First-principles data

| formula | case | functional | remark | I<sub>IR</sub> per cell (E ⊥ surface) [km/mol] |
|---|---|---|---|---|
| α-cristobalite SiO2(101) with 4.9 single silanols per nm² | band of the bend of OH bonded to Si (3 modes per cell) at the reacting site after the step O-H* + Mo(NMe2)4 → O-Mo(NMe2)3* + HNMe2, 1.6 nm² cell | r2SCAN+rVV10 | not checked against measurements; the product may have lower forms | 94 |